According to RPBE on r2SCAN+rVV10 geometries, a wurtzite-type Al0.67Sc0.33N(0001) capacitor with Ti-terminated TiN(111) electrodes at zero bias (8 cation planes thick, ordered alloy with zigzag chains of the rarer cation, rock-salt TiN strained to fit the film, abrupt single-domain model, polarized from bottom to top, with one added N atom in the top electrode, one per 55 Å², neutral cell) (remark: not checked against measurements; the electrode is strained by up to 5.6%) has a formation energy of the added N (relative to N2 at 0 K, uncorrected) of 5.34 eV.